Si27C18O45H54 model of porous organosilicate glass (SiCOH) with two methyls for every three silicon atoms, one NO molecule, at one cell's lowest site, centred 2.82 Å from the nearest atom of the undisturbed glass, closest contact N to H 2.67 Å, at rest | r2SCAN+rVV10 (remark: the glass is a bond-switching model; the search can miss sites where the gas takes an electron or reacts) | harmonic wavenumber ν̃ of the highest-frequency guest mode in a rigid glass matrix: 1980 1/cm | 2nd highest guest harmonic frequency in the frozen-host approximation: 90 1/cm | 3rd highest harmonic vibrational wavenumber of the guest in the rigid glass: 70 1/cm | ω_harm of the guest (4th highest mode, fixed host): 60 1/cm | ω_harm of the guest (5th highest mode, fixed host): 40 1/cm | ω_harm of the guest (6th highest mode, fixed host): 30 1/cm
amorphous Y2O3, one He atom, at one cell's bottleneck, in a ring of 3 Y and 3 O atoms, centred 1.77 Å from the nearest atom of the undisturbed glass, closest contact He to O 2.06 Å, at the transition state | r2SCAN+rVV10 (remark: a learned potential made the glass; bonds of the glass change; counted from a lower form of the glass) | harmonic wavenumber ν̃ of the highest-frequency guest mode in a rigid glass matrix: 730 1/cm | 2nd highest guest harmonic frequency in the frozen-host approximation: 660 1/cm
amorphous GeSe2, one H2 molecule, at one cell's lowest site, centred 3.24 Å from the nearest atom of the undisturbed glass, closest contact H to Se 3.01 Å, at rest | r2SCAN+rVV10 (remark: a learned potential made the glass) | harmonic wavenumber ν̃ of the highest-frequency guest mode in a rigid glass matrix: 4310 1/cm | 2nd highest guest harmonic frequency in the frozen-host approximation: 270 1/cm | 3rd highest harmonic vibrational wavenumber of the guest in the rigid glass: 230 1/cm | ω_harm of the guest (4th highest mode, fixed host): 210 1/cm | ω_harm of the guest (5th highest mode, fixed host): 180 1/cm | ω_harm of the guest (6th highest mode, fixed host): 150 1/cm
amorphous GeO2, one N2 molecule, at one cell's lowest site, centred 3.22 Å from the nearest atom of the undisturbed glass, closest contact N to O 3.02 Å, at rest | r2SCAN+rVV10 (remark: a learned potential made the glass) | harmonic wavenumber ν̃ of the highest-frequency guest mode in a rigid glass matrix: 2500 1/cm | 2nd highest guest harmonic frequency in the frozen-host approximation: 130 1/cm | 3rd highest harmonic vibrational wavenumber of the guest in the rigid glass: 110 1/cm | ω_harm of the guest (4th highest mode, fixed host): 90 1/cm | ω_harm of the guest (5th highest mode, fixed host): 70 1/cm | ω_harm of the guest (6th highest mode, fixed host): 60 1/cm